DFT results

Crystal & Space group & Functional & Formation energy [eV/atom] \\
\hline
Na₄Mn₄PAs₃ & Pmm2, orthorhombic & GGA-PBEsol & -0.33 \\
Zr3Si3N8 & R3 & PET-OMAD-S (machine-learned potential) & -1.24 \\
In2AuSn & P-3m1 & GGA-PBE & -0.04 \\
TiPtSi & F222, orthorhombic & GGA-PBE & -0.57 \\